Computed values

With DFT-r2SCAN, we obtain for HgLu3N (Pm-3m, No. 221) a states at the Fermi level of 0.090 per eV per atom.

With DFT-r2SCAN, we obtain for B6EuFe2 (Immm, No. 71) a states at the Fermi level of 0.25 per eV per atom.